Calculated properties

crystal  space group  functional  cell volume per atom [Å3/atom]
PbZrPBr  Pmn2_1, #31  PBE+D3(BJ)  24.6
SnGe  Pmma  AM05  29.0